{"formula": "amorphous Ga-Zn oxide (Ga:Zn = 1:2)", "case": "Zn atom (neighbours O at 1.92, 1.95, 2.04 and 2.23 Å; nearest metal Zn at 2.87 Å; 5.14 Å from the defect) at an O vacancy holding one H (charge 0; as H on metal; the missing O was bonded to 1 Ga and 3 Zn; nearest metals Ga at 1.7 Å, Zn at 2.0 Å, Zn at 2.8 Å, Zn at 3.1 Å and Ga at 3.5 Å)", "xc": "LAK on r2SCAN geometries", "remark": "a learned potential made the glass; the structure isn't a minimum in HSE06; it may ionize in a larger cell; this form is never the stable one in HSE06", "net s spin on the atom (in its PAW sphere) [electrons]": 0.007, "net p spin on the atom (in its PAW sphere) [electrons]": 0.006, "net d spin on the atom (in its PAW sphere) [electrons]": 0.005}
{"formula": "amorphous Ga-Zn oxide (Ga:Zn = 2:1)", "case": "Ga atom (neighbours O at 1.79, 1.83 and 1.89 Å; H at 1.66 Å; nearest metal Zn at 3.05 Å; 1.66 Å from the defect) at an O vacancy holding one H (charge 0; as H on metal; the missing O was bonded to 3 Ga; nearest metals Ga at 1.7 Å, Ga at 2.0 Å, Ga at 2.0 Å, Zn at 3.5 Å and Ga at 3.5 Å)", "xc": "HSE06 on r2SCAN geometries", "remark": "a learned potential made the glass; this form is never the stable one in HSE06", "net s spin on the atom (in its PAW sphere) [electrons]": 0.029, "net p spin on the atom (in its PAW sphere) [electrons]": 0.051, "net d spin on the atom (in its PAW sphere) [electrons]": 0.011}
{"formula": "a-GaZnO (Ga:Zn = 1:5)", "case": "Zn atom (neighbours O at 1.95, 1.96 and 1.98 Å; nearest metal Zn at 2.70 Å; 2.43 Å from the defect) at an O vacancy holding one H (charge 0; as H on metal; the missing O was bonded to 4 Zn; nearest metals Zn at 1.8 Å, Zn at 1.9 Å, Zn at 2.1 Å, Zn at 2.4 Å and Zn at 3.6 Å)", "xc": "HSE06 on r2SCAN geometries", "remark": "a learned potential made the glass; this form is never the stable one in HSE06", "net s spin on the atom (in its PAW sphere) [electrons]": 0.033, "net p spin on the atom (in its PAW sphere) [electrons]": 0.038, "net d spin on the atom (in its PAW sphere) [electrons]": 0.017}
{"formula": "a-InGaO (In:Ga = 1:5)", "case": "O atom (neighbours Ga at 1.87 Å (which has 3 O), In at 2.13 Å (5 O), Ga at 2.15 Å (5 O), In at 2.23 Å (5 O); 3.27 Å from the defect) at an O vacancy holding one H (charge 0; as H on metal; the missing O was bonded to 1 In and 2 Ga; nearest metals Ga at 1.7 Å, In at 1.9 Å, Ga at 2.3 Å, Ga at 3.3 Å and In at 3.4 Å)", "xc": "LAK on r2SCAN geometries", "remark": "a learned potential made the glass; this form is never the stable one in HSE06", "net s spin on the atom (in its PAW sphere) [electrons]": 0.008, "net p spin on the atom (in its PAW sphere) [electrons]": 0.065}
{"formula": "a-GaZnO (Ga:Zn = 5:1)", "case": "H atom (neighbours Ga at 1.62 Å (which has 4 O), Ga at 1.80 Å (3 O); nearest O at 2.52 and 2.63 Å) at an O vacancy holding one H (charge 0; as H on metal; the missing O was bonded to 3 Ga and 1 Zn; nearest metals Ga at 1.6 Å, Ga at 1.9 Å, Ga at 2.0 Å, Zn at 2.6 Å and Ga at 3.5 Å)", "xc": "LAK on r2SCAN geometries", "remark": "a learned potential made the glass; this form is never the stable one in HSE06", "net s spin on the atom (in its PAW sphere) [electrons]": 0.028}
{"formula": "amorphous InGaZnO_x (In/Ga/Zn molar ratio 2/1/1)", "case": "O atom (neighbours Zn at 1.93 Å (which has 3 O), In at 2.07 Å (4 O), In at 2.14 Å (6 O); 2.59 Å from the defect) at an O vacancy with one H 2.0 Å away (charge 0; as H on metal; the missing O was bonded to 1 In, 1 Ga and 1 Zn; the metals nearest to the vacant site are Ga at 1.7 Å, In at 2.3 Å, Zn at 2.6 Å, Zn at 2.9 Å and Ga at 3.4 Å)", "xc": "HSE06 on r2SCAN geometries", "remark": "a learned potential made the glass; this form is never the stable one in HSE06", "net s spin on the atom (in its PAW sphere) [electrons]": 0.003, "net p spin on the atom (in its PAW sphere) [electrons]": 0.056}
{"formula": "amorphous InGaZnO_x (In/Ga/Zn molar ratio 1/2/1)", "case": "H atom (neighbours Zn at 1.71 Å (which has 3 O), In at 1.98 Å (4 O); nearest O at 2.72 and 2.80 Å) at an O vacancy holding one H (charge 0; as H on metal; the missing O was bonded to 1 In, 1 Ga and 1 Zn; nearest metals Zn at 1.7 Å, Ga at 2.0 Å, In at 2.6 Å, Ga at 3.1 Å and Ga at 3.3 Å)", "xc": "r²SCAN", "remark": "a learned potential made the glass; it may ionize in a larger cell; this form is never the stable one in HSE06", "net s spin on the atom (in its PAW sphere) [electrons]": 0.023}
{"formula": "reduced-density amorphous InGaZnO4 (ρ = 5.24 g cm⁻³)", "case": "In atom (neighbours O at 2.05, 2.07, 2.14, 2.16 and 2.20 Å; nearest metal Zn at 3.04 Å; 5.11 Å from the defect) at an O vacancy with one H 2.5 Å away (charge 0; as H on metal; the missing O was bonded to 1 Ga and 2 Zn; the metals nearest to the vacant site are Ga at 1.7 Å, Zn at 1.8 Å, Zn at 2.2 Å, Ga at 3.5 Å and Zn at 3.6 Å)", "xc": "r²SCAN", "remark": "a learned potential made the glass; this form is never the stable one in HSE06", "net s spin on the atom (in its PAW sphere) [electrons]": 0.002, "net p spin on the atom (in its PAW sphere) [electrons]": 0.002, "net d spin on the atom (in its PAW sphere) [electrons]": 0.001}
{"formula": "a-InZnO (In:Zn = 1:5)", "case": "O atom (neighbours Zn at 1.91 Å (which has 4 O), Zn at 1.92 Å (4 O), Zn at 2.12 Å (5 O), Zn at 2.14 Å (4 O); 2.78 Å from the defect) at an O vacancy with one H 2.1 Å away (charge 0; as H on metal; the missing O was bonded to 4 Zn; the metals nearest to the vacant site are Zn at 1.9 Å, Zn at 2.0 Å, Zn at 2.1 Å, Zn at 2.4 Å and Zn at 2.7 Å)", "xc": "LAK on r2SCAN geometries", "remark": "a learned potential made the glass; it may ionize in a larger cell; this form is never the stable one in HSE06", "net s spin on the atom (in its PAW sphere) [electrons]": 0.007, "net p spin on the atom (in its PAW sphere) [electrons]": 0.050}
{"formula": "amorphous InGaZnO_x (In/Ga/Zn molar ratio 1/3/2)", "case": "H atom (neighbours Ga at 1.67 Å (which has 4 O), In at 2.12 Å (4 O); nearest O at 2.55 and 2.66 Å) at an O vacancy holding one H (charge 0; as H on metal; the missing O was bonded to 1 In and 2 Ga; nearest metals Ga at 1.7 Å, In at 2.2 Å, Ga at 2.8 Å, Ga at 2.8 Å and Ga at 3.3 Å)", "xc": "HSE06 on r2SCAN geometries", "remark": "a learned potential made the glass; this form is never the stable one in HSE06", "net s spin on the atom (in its PAW sphere) [electrons]": 0.002}
{"formula": "a-InGaO (In:Ga = 1:2)", "case": "O atom (neighbours Ga at 1.87 Å (which has 4 O), Ga at 1.89 Å (3 O), Ga at 1.92 Å (5 O); 3.05 Å from the defect) at an O vacancy with one H 2.5 Å away (charge 0; as H on metal; the missing O was bonded to 1 In and 3 Ga; the metals nearest to the vacant site are Ga at 1.8 Å, Ga at 2.0 Å, Ga at 2.3 Å, In at 2.6 Å and Ga at 3.2 Å)", "xc": "HSE06 on r2SCAN geometries", "remark": "a learned potential made the glass; this form is never the stable one in HSE06", "net s spin on the atom (in its PAW sphere) [electrons]": 0.005, "net p spin on the atom (in its PAW sphere) [electrons]": 0.039}
{"formula": "amorphous In-Ga oxide (In:Ga = 1:1)", "case": "Ga atom (neighbours O at 1.84, 1.90 and 1.91 Å; nearest metal In at 3.06 Å; 2.83 Å from the defect) with the most spin in its sphere at an O vacancy holding one H (charge 0; as H on metal; the missing O was bonded to 1 In and 2 Ga; nearest metals Ga at 1.8 Å, In at 2.1 Å, Ga at 2.8 Å, In at 3.5 Å and Ga at 3.7 Å)", "xc": "HSE06 on r2SCAN geometries", "remark": "a learned potential made the glass; it may ionize in a larger cell; this form is never the stable one in HSE06", "net s spin on the atom (in its PAW sphere) [electrons]": 0.186, "net p spin on the atom (in its PAW sphere) [electrons]": 0.131, "net d spin on the atom (in its PAW sphere) [electrons]": 0.000}
{"formula": "a-InZnO (In:Zn = 5:1)", "case": "In atom (neighbours O at 2.15, 2.15, 2.18, 2.18 and 2.39 Å; H at 1.96 Å; nearest metal Zn at 2.87 Å; 1.96 Å from the defect) at an O vacancy holding one H (charge 0; as H on metal; the missing O was bonded to 4 In; nearest metals In at 1.8 Å, In at 2.4 Å, In at 2.7 Å, In at 2.7 Å and Zn at 3.4 Å)", "xc": "LAK on r2SCAN geometries", "remark": "a learned potential made the glass; it may ionize in a larger cell; this form is never the stable one in HSE06", "net s spin on the atom (in its PAW sphere) [electrons]": 0.002, "net p spin on the atom (in its PAW sphere) [electrons]": 0.004, "net d spin on the atom (in its PAW sphere) [electrons]": 0.003}
{"formula": "amorphous InGaZnO_x (In/Ga/Zn molar ratio 1/1/2)", "case": "O atom (neighbours Zn at 1.98 Å (which has 4 O), Zn at 2.01 Å (2 O), In at 2.19 Å (6 O), In at 2.26 Å (5 O); 2.77 Å from the defect) at an O vacancy with one H 2.1 Å away (charge 0; as H on metal; the missing O was bonded to 1 In, 1 Ga and 2 Zn; the metals nearest to the vacant site are Zn at 1.6 Å, Zn at 1.9 Å, In at 2.2 Å, Ga at 3.0 Å and Ga at 3.5 Å)", "xc": "r²SCAN", "remark": "a learned potential made the glass; it may ionize in a larger cell; this form is never the stable one in HSE06", "net s spin on the atom (in its PAW sphere) [electrons]": 0.003, "net p spin on the atom (in its PAW sphere) [electrons]": 0.034}
{"formula": "amorphous InGaZnO_x (In/Ga/Zn molar ratio 1/4/1)", "case": "H atom (neighbours Ga at 1.66 Å (which has 3 O), Ga at 1.84 Å (4 O); nearest O at 2.69 and 2.72 Å) at an O vacancy holding one H (charge 0; as H on metal; the missing O was bonded to 1 In and 2 Ga; nearest metals Ga at 1.7 Å, Ga at 2.1 Å, In at 3.0 Å, Ga at 3.2 Å and Ga at 3.3 Å)", "xc": "r²SCAN", "remark": "a learned potential made the glass; it may ionize in a larger cell; this form is never the stable one in HSE06", "net s spin on the atom (in its PAW sphere) [electrons]": 0.002}
{"formula": "amorphous InGaZnO_x (In/Ga/Zn molar ratio 2/3/1)", "case": "In atom (neighbours O at 2.09, 2.16 and 2.17 Å; nearest metal Zn at 3.15 Å; 2.15 Å from the defect) with the most spin in its sphere at an O vacancy with one H 3.0 Å away (charge 0; as H on metal; the missing O was bonded to 2 Ga and 1 Zn; the metals nearest to the vacant site are Zn at 2.1 Å, In at 2.1 Å, In at 2.5 Å, Ga at 3.2 Å and Ga at 3.6 Å)", "xc": "LAK on r2SCAN geometries", "remark": "a learned potential made the glass; this form is never the stable one in HSE06", "net s spin on the atom (in its PAW sphere) [electrons]": 0.195, "net p spin on the atom (in its PAW sphere) [electrons]": 0.089, "net d spin on the atom (in its PAW sphere) [electrons]": -0.008}
{"formula": "amorphous InGaZnO_x (In/Ga/Zn molar ratio 5/1/6)", "case": "In atom (neighbours O at 2.10, 2.15, 2.16, 2.19 and 2.20 Å; nearest metal Zn at 2.99 Å; 2.3 Å from the defect) at an O vacancy with one H 3.5 Å away (charge 0; as H on metal; the missing O was bonded to 3 In; the metals nearest to the vacant site are In at 2.0 Å, In at 2.3 Å, In at 2.5 Å, In at 2.8 Å and Zn at 3.4 Å)", "xc": "r²SCAN", "remark": "a learned potential made the glass; it may ionize in a larger cell; this form is never the stable one in HSE06", "net s spin on the atom (in its PAW sphere) [electrons]": 0.003, "net p spin on the atom (in its PAW sphere) [electrons]": 0.004, "net d spin on the atom (in its PAW sphere) [electrons]": 0.004}
{"formula": "amorphous InGaZnO_x (In/Ga/Zn molar ratio 5/1/3)", "case": "O atom (neighbours Ga at 1.79 Å (which has 3 O), In at 2.04 Å (4 O), Zn at 2.09 Å (3 O); 1.66 Å from the defect) at an O vacancy holding one H (charge 0; as H on metal; the missing O was bonded to 1 Ga and 2 Zn; nearest metals Zn at 1.6 Å, Zn at 2.0 Å, Ga at 2.3 Å, In at 3.1 Å and Ga at 3.4 Å)", "xc": "HSE06 on r2SCAN geometries", "remark": "a learned potential made the glass; it may ionize in a larger cell; this form is never the stable one in HSE06", "net s spin on the atom (in its PAW sphere) [electrons]": 0.008, "net p spin on the atom (in its PAW sphere) [electrons]": 0.060}